Simulation summary

r2SCAN gives Ag5Sn [C2] a V/N of 18 Å3/atom.
PBEsol+DMFT predicts that Rh2CdZn3 [Cmmm] has a largest paramagnetic-state d-shell local moment at long times of 0.032 μ_B, a max. instantaneous d moment of 1.016 μ_B and a quasiparticle mass enhancement of 1.073.
SevenNet-l3i5 (machine-learned potential) gives Ta2Nb4Mo3W3 [Cm] a V/N of 17 Å3/atom.
PBEsol predicts that TaAgCo2 [P4/mmm] (remark: doubtful: two programs disagree under PBEsol) has an isotropically averaged Drude plasma energy of 2.202 eV and a Drude plasma frequency for light polarized in the basal plane of 2.061 eV.
PET-OMat-S (machine-learned potential) gives Pt2Ge3SeTe4 [Imm2] (remark: without LO-TO splitting) a maximum zone-center phonon frequency (no LO-TO splitting) of 163 cm-1.
LDA gives VCo [Pm-3m] a magnetization M of 0.8 μB per atom.
PBEsol predicts that Sr3InO [Pm-3m] (-2% biaxial strain in the (001) plane) (remark: without LO-TO splitting) has a maximum zone-center phonon frequency (no LO-TO splitting) of 252 cm-1.
r2SCAN gives NbRu2Ga [Fm-3m] (constrained to the VRu2Ga lattice) a ⟨dNN⟩ of 2.587 Å and a ⟨dNN⟩ (Nb site, 8-fold coordination) of 2.587 Å.
MACE-MPA-0 (machine-learned potential) gives CaMg2CdO4 [Cmmm] a V/N of 12 Å3/atom.
PBEsol predicts that ScPdAs [F-43m] has a bulk elastic modulus of 121 GPa.
N12 predicts that In2PBi [R3m] (remark: without LO-TO splitting) has a maximum zone-center phonon frequency (no LO-TO splitting) of 305 cm-1.
SevenNet-0 (machine-learned potential) predicts that Ni2B [C2/m] has a formation energy from the elements of -0.3 eV atom⁻¹. In the lab, Ni2B (tetragonal, I4/mcm) shows a formation enthalpy of -63.8 kJ/mol (298 K).